Calculated properties

r²SCAN gives non-crystalline Hf0.9Al0.05La0.05O1.95 (remark: a learned potential made the glass) a dielectric constant κ (static) of 17.9.
r²SCAN gives non-crystalline Zn0.79W0.16Hf0.05O1.37 (remark: a learned potential made the glass) a dielectric constant κ (static) of 15.6.
r²SCAN with HSE06's shift predicts that non-crystalline Ge15S34Te51 (remark: a learned potential made the glass) has an index of refraction at 1550 nm of 3.473.
r²SCAN+rVV10 predicts that non-crystalline Si0.64H0.3N0.06 (2.162 g/cc) (remark: a learned potential made the glass) has a modulus of elasticity of 83.6 GPa, an average CN of 3.92, a mean bond distance of 2.251 Å, a per-atom formation energy of 0.0944 eV/atom and a pressure of 3.6 GPa.
r²SCAN+rVV10 predicts that non-crystalline Ge43S31Sb20Sn6 (remark: a learned potential made the glass) has a material density of 4.716 g/cm^3, a modulus of elasticity of 41.8 GPa, an average CN of 3.22, a mean bond distance of 2.534 Å and a per-atom formation energy of -0.0546 eV/atom.
r²SCAN with HSE06's shift predicts that non-crystalline Ge19S9Te72 (remark: a learned potential made the glass; this method failed a lab check: Tauc gap, between like materials) has a computed Tauc band gap of 0.765 eV.
r²SCAN gives non-crystalline Sn0.5Ge0.25W0.2Si0.05O2.2 (remark: a learned potential made the glass) a dielectric constant κ (static) of 11.7.
r²SCAN+rVV10 gives non-crystalline Ta0.5Bi0.35Ti0.15O2.075 (remark: a learned potential made the glass) a material density of 7.854 g/cm^3, a modulus of elasticity of 81.3 GPa, a mean coordination of the cations of 5.80, a mean bond distance of 2.095 Å and a per-atom formation energy of -2.62 eV/atom.
r²SCAN gives non-crystalline Zn0.28Ga0.26In0.26Ge0.2O1.46 (remark: a learned potential made the glass) a dielectric constant κ (static) of 12.7.
r²SCAN with HSE06's shift gives amorphous Si90Ba5Zr5 oxide (remark: a learned potential made the glass) a computed Tauc band gap of 5.86 eV and an index of refraction at 633 nm of 1.513.
r²SCAN with HSE06's shift gives non-crystalline In0.79Ga0.16Hf0.05O1.525 (remark: a learned potential made the glass) an index of refraction at 633 nm of 2.086.
r²SCAN with HSE06's shift predicts that amorphous Ge24Sb8Te68 (remark: a learned potential made the glass; this method failed a lab check: Tauc gap, between like materials) has a computed Tauc band gap of 0.560 eV.
r²SCAN gives non-crystalline La0.75Nb0.25O1.75 (remark: a learned potential made the glass) a dielectric constant κ (static) of 26.2.
r²SCAN gives amorphous Zr50N40W10 (remark: a learned potential made the glass) a material density of 7.653 g/cm^3 and a per-atom formation energy of -1.14 eV/atom.
r²SCAN predicts that non-crystalline Si0.64B0.2Al0.16O1.82 (remark: a learned potential made the glass) has a dielectric constant κ (static) of 4.27.
r²SCAN gives non-crystalline Ge20Se35Te45 (remark: a learned potential made the glass) a dielectric constant κ (static) of 17.7.